Simulation summary

With TASK, we obtain for amorphous In-Ta oxide (In:Ta = 5:1) (remark: a learned potential made the glass; not checked against measurements) a mean conduction-band effective mass of 0.333 m_0.